GeSi3 in Cc, #9, ε_[100] = +3%, uniaxial; r2SCAN; lattice parameter a: 9.778 Å; unit-cell edge length b: 6.683 Å; c: 6.802 Å; theoretical density: 3.372 g/cm³; average nearest-neighbor distance: 2.349 Å; shortest bond length from Si to its first coordination sphere: 2.318 Å
HfNbC in R3m; PBEsol; B0: 185 GPa
Cu2GaAlO2Se2 in C2; r2SCAN; theoretical density: 5.349 g/cm³; average nearest-neighbor distance: 2.068 Å; lattice parameter a: 7.392 Å; unit-cell edge length b: 9.390 Å; c: 4.938 Å; conventional-cell β: 131.5 °
IrPtAl2 in P4/mmm; r2SCAN (remark: without LO-TO splitting); maximum zone-center phonon frequency (no LO-TO splitting): 333 cm-1
CaZrP2O8 in C2/m, #12; r2SCAN+D3(BJ); conduction-band effective mass: 1.65 m0
lithium thiogallate (LiGaS2) in I-42d, #122; PBEsol; conduction-band effective mass: 0.33 m0
Mg2Hf2GeO8 in C2; HSE06+BSE; electron–hole binding energy of the lowest direct excitonic state: 0.817 eV; photon energy of the first optically allowed exciton resonance: 4.748 eV; n at 589 nm including e–h interaction: 1.992
B3N2P in I-4m2; vdW-DF3-opt1 (remark: doubtful); hole effective mass (harmonic mean over directions): 0.291 m0
MgBeAsH in P3m1, #156; MACE-MPA-0 (machine-learned potential); volume: 13.0 Å³ per atom
Zr3Ga in Pm-3m, #221, constrained to the Zr3Sn lattice; r2SCAN; intrinsic resistivity at 300 K: 43.8 μΩ cm
LaPt2Ge2 in I4/mmm, #139; HSE12; lowest optical phonon frequency at Γ (imaginary shown as negative): -55.27 cm-1
Pt3CuAl2 in P3m1, #156, biaxially strained by +3.6% in the (0001) plane, cell otherwise fixed; PBEsol; electronic DOS in a window of about ±0.2 eV centered on the Fermi energy: 0.517 states/eV per atom; energy relative to the unstrained structure: 40.31 meV atom⁻¹; average in-plane stress (tensile positive): 11.14 GPa